barium tellurate [P2$_1$/c, no. 14], P atom occupying an O lattice site (site 2 of 4), on 1 of 32 sublattice sites
functional: MS1
total spin magnetic moment of the cell: 1.002 μ_B
largest single-site spin moment (m$_{max}$): 0.373 μ_B

ordered In$_{0.875}$Ga$_{0.125}$Se$_{0.5}$S$_{0.5}$ [P1, no. 1], Br atom occupying a Se lattice site (site 1 of 4), on 1 of 8 sublattice sites
functional: DFT (LDA)
remark: doubtful: the moment doesn't fit the electron count, so bands are partly filled on this k-mesh
total spin magnetic moment of the cell: 0.556 μ_B
largest single-site spin moment (m$_{max}$): 0.036 μ_B

ordered MoS$_{1.4}$Se$_{0.2}$Te$_{0.4}$, I atom occupying a Te lattice site (site 2 of 2) in a sheet, with 25% iodine
functional: rMS-RPBEl
total spin magnetic moment of the cell: 1 μ_B
largest single-site spin moment (m$_{max}$): 0.350 μ_B

Be$_2$Zn$_3$S$_3$Se$_2$ [R3m, no. 160], neutral missing Zn atom (next to 3 S and 1 Se), simulation box of 70 atoms
functional: DFT-r2SCAN
remark: doubtful: the moment doesn't fit the electron count, so bands are partly filled on this k-mesh
total spin magnetic moment of the cell: 1 μ_B
largest single-site spin moment (m$_{max}$): 0.084 μ_B